Computed values

compound; system; theory; remark; computed change in the band gap on doping (between the host-like band edges) [eV]
InP (F-43m) with Cd on 3.7% of the In sites (7.3×10²⁰ cm⁻³); periodic array of neutral dopants, at the undoped r2SCAN+rVV10 lattice, no spin-orbit coupling; HSE06 on r2SCAN geometries; this method missed its lab check; -0.059